r2SCAN with half a core hole run on amorphous InGaZnO4 with a low mass density of 4.75 g cm⁻³, O atom (neighbours Zn at 1.95 Å (which has 4 O), Zn at 2.00 Å (4 O), Zn at 2.05 Å (4 O), In at 2.06 Å (6 O)), defect-free, melt-quenched sample 3, broadened by 1 eV, energy scale aligned to the experimental peak of ZnO (remark: such values missed their lab check; a learned potential made the glass) finished: E_peak (O K-edge XAS, peak 5 of 5) = 546.7 eV
r2SCAN with spin–orbit coupling + Boltzmann transport with a constant mean free path run on Nb3Au2 [I4/mmm], r2SCAN structure (remark: not checked against measurements) finished: relative resistivity change in a transverse magnetic field (orbital effect, averaged over three axes, B times mean free path of 100 T nm) = 1.8 %, relative resistivity change in a transverse magnetic field (orbital effect, averaged over three axes, B times mean free path of 1000 T nm) = 45 %, three-axis-averaged longitudinal orbital magnetoresistance at Bλ = 100 T·nm = 0.93 %, three-axis-averaged longitudinal orbital magnetoresistance at Bλ = 1000 T·nm = 24 %
PBE0-D3(BJ)//ωB97X-D3(BJ) run on the gas-phase dissociative electron attachment e⁻ + HfI → Hf + I⁻ (remark: not checked against measurements; an atom's spin-orbit lowering may be too small) finished: 0 K thermochemical threshold energy = 0.49 eV
HSE06+rVV10 on r2SCAN+rVV10 geometries run on one Ag atom on free-standing pristine monolayer GaSe (remark: the same calculation in r2SCAN+rVV10 missed its lab check) finished: −ΔE_ads at the most stable site, relative to the free atom = 0.53 eV, transition-state energy for penetration relative to the free atom = 0.79 eV
RPBE at r2SCAN's lattice run on silicon (Si), germanium–boron complex (Ge_{Si}–B_{Si}), charge -1, C3v symmetry, local vibrational mode: the highest of 2, 2-fold degenerate finished: harmonic vibrational frequency (64-site supercell, single k-point) = 636 cm⁻¹
PBE0-D3(BJ)//ωB97X-D3(BJ) run on gas-phase electron-impact dissociative ionization InCl2(NH3) + e⁻ → NH3⁺ + InCl2 + 2e⁻ (remark: not checked against measurements) finished: 0 K thermochemical threshold energy = 10.89 eV
HSE06 run on alpha-quartz SiO2 [P3221], Al on Si's site (remark: a lower state may be missing; not checked against measurements) finished: PL band width W(300 K) for electron capture by the 0 state = 0.85 eV
rev-vdW-DF2//r2SCAN+rVV10 run on clean (100)-oriented TiN surface, inhibitor layer of butyl(dimethylamino)dimethylsilane (bound by SiMe2(nBu)(NMe2) → SiC8H20N* + ½ H2), slab cell with a surface area of 1.78 nm² (remark: r2SCAN+rVV10 missed its lab check on layers' densities and losses; this layer may not form) finished: areal density at saturation (limit: no sites left, or further molecules bound more than 0.5 eV less strongly than the first) = 1.7 molecules per nm²
harmonic transition-state theory on RPBE//rev-vdW-DF2 run on the reaction SiHBr3* → SiHBr2* + Br* on Si-terminated Mo3Si(110) (remark: it probably has a faster way to split; DFT didn't follow the whole path) finished: log10(k_rev/s⁻¹) at 300 °C, per site at unit coverages = 3.6, log10 of the probability of reaction per surface impingement from the gas at 300 °C = -7.2
HSE06 ΔSCF on r2SCAN+rVV10 geometries run on HfO2(001) (monoclinic, hydroxylated, bridging OH at 7.6 nm⁻²), Cl atom (in Cl3Hf; bonded to Hf; one of 2 alike) of the adsorbed product of the step O-H* + HfCl4 → O-HfCl3* + HCl, at a coverage of 0.95/nm² (remark: its lab check passed, but had no case like this; the product may have lower forms) finished: EB(Cl 2p3/2) (adsorbate-free surface E_vac = 0, calibrated to one experimental line) = 203.37 eV
HISS run on O vacancy with 2 added H atoms near the amorphous Al2O3/amorphous InGaZnO4 interface, 0.7 Å into the a-InGaZnO4 from interface 2 (remark: one site in one model; a lower structure may be missing; not checked against measurements) finished: total binding energy with respect to 2 isolated H atoms (positive = stable), with the charge state held at +2 = 5.84 eV, Eb relative to 2 free H atoms (positive if bound), EF at the CBM of a-InGaZnO4 = 5.84 eV
vdW-DF2 run on InEt3 adsorbed on bare Cu(111), molecularly adsorbed at 0.67 per nm² (remark: the same calculation in r2SCAN+rVV10 missed its lab check; at best metastable, as a reacted form is lower in r2SCAN+rVV10) finished: adsorption energy (negative if bound) = -0.76 eV
B3LYP-D4/C-PCM with no outer waters run on [CrO2Cl2(H2O)2] in water, distorted octahedral singlet complex finished: r(Cr–Cl) = 2.277 Å, Cr–O(oxo) bond distance = 1.557 Å, shortest Cr–O(water) distance = 2.272 Å, length of the longest chromium–water bond = 2.280 Å
HSE06 ΔSCF on r2SCAN geometries run on amorphous In-Zn oxide (In:Zn = 1:5), metal with a share of the trapped electrons at an O vacancy holding one H (charge -1; with two electrons trapped on metals) (remark: not checked against measurements; a learned potential made the glass; most sites may ionize in a larger cell; most sites are probably less stable than at charge +1) finished: 1-standard-deviation spread of the Zn 2p XPS chemical shift over the 6 sites at which that atom is zinc = 0.39 eV
r2SCAN-D4//PBE0-D3(BJ) run on gas-phase reaction Al(NEt2)3 + H2O → Al(NEt2)2(OH) + HNEt2 (remark: not checked against measurements) finished: enthalpy change of the reaction at 298 K = -54.4 kJ mol⁻¹
r²SCAN run on amorphous mixed oxide of indium, gallium and zinc in the atomic proportions 1:2:1, O atom (bonded to 2 In, 1 Ga and 1 Zn at 1.96 to 2.16 Å), sample 2, generated by quenching, no defect introduced (remark: such values missed their lab check; a learned potential made the glass) finished: C_Q(¹⁷O) = 1.74 MHz, ηQ = 0.80
r2SCAN+rVV10 run on adsorbate-free Ru(0001), Cl atom (in Cl3W; bonded to W) of reacted WCl5 (split into Cl3W (on Ru) and 2 × Cl (on Ru)), at a coverage of 0.99/nm² (remark: other products may be lower) finished: length of the Cl–W bond = 2.32 Å, vertical offset Δz from the highest non-H atom of the pre-adsorption surface = 3.9 Å
optB88-vdW//rev-vdW-DF2 run on CH2C adsorbed on Mo(321) (remark: the same calculation in rev-vdW-DF2 missed its lab check) finished: formation energy (reference species: CH4(g), H2(g)) = 1.18 eV
r2SCAN with spin–orbit coupling + Boltzmann transport with a constant mean free path run on φ-AgIn2, cell and coordinates from the r²SCAN meta-GGA (remark: not checked against measurements) finished: relative resistivity change in a transverse magnetic field (orbital effect, averaged over three axes, B times mean free path of 100 T nm) = 3.3 %, relative resistivity change in a transverse magnetic field (orbital effect, averaged over three axes, B times mean free path of 1000 T nm) = 75 %, three-axis-averaged longitudinal orbital magnetoresistance at Bλ = 100 T·nm = 1.9 %, three-axis-averaged longitudinal orbital magnetoresistance at Bλ = 1000 T·nm = 32 %
r²SCAN run on Ta-terminated rock-salt TaN(111) / hcp Ru(0001) junction, stacking from bottom to top, 3:4 coincidence cell, strain ≤ 0.2%, close-packed rows rotated by 30° from one crystal to the next (remark: an idealized interface) finished: area-normalized net Bader charge of the bottom TaN slab = 5.8 e/nm², Q_Bader/A of the upper Ru = -5.8 e/nm²
one-shot HSE06 on r2SCAN+rVV10 orbitals and geometries run on free-standing brookite TiO2 nanosheet with (100) faces and 6 cation layers, Miller indices referred to a 9.2 × 5.4 × 5.1 Å cell, 4 H2O adsorbed per 28 Å² surface cell on each side (remark: not checked against measurements; some molecules are loosely bound and turn easily; sensitive to the arrangement of H; the k-mesh can miss a band edge) finished: VBM depth below the mean vacuum level of the two faces = 7.41 eV
r²SCAN run on polar orthorhombic zirconia, silver at an interstitial site (Ag_{i}) (remark: this charge state isn't settled) finished: net atomic charge of Ag from Bader analysis, defect charge state -3 = -0.24 e
rev-vdW-DF2 with HSE06 band edges run on C40 molybdenum disilicide, aluminum at an interstitial site (Al_{i}), using elemental reference phases for the atomic chemical potentials (remark: an unsure finite-size correction; a lower state may be missing; the guest may have taken a host atom's site; not checked against measurements) finished: energy of defect formation with the Fermi level at the gap centre = 6.88 eV, most stable charge state with the Fermi level at midgap = 1 e
HSE06 run on beta-silicon nitride [P6_3/m], silicon-site zinc (Zn_{Si}), most stable geometry for each charge state (remark: not checked against measurements) finished: acceptor ionization energy (0/-1) = 0.66 eV, pressure coefficient of the (0/-1) charge transition level with respect to the valence band edge = -1 meV/GPa, pressure derivative of the (0/-1) level depth below the conduction-band minimum = 15 meV/GPa